crystal, space group, method, average volume per atom [Å^3/atom]
Ca3LaSn2, P-3m1, PET-MAD-S 1.6 (machine-learned potential), 30.6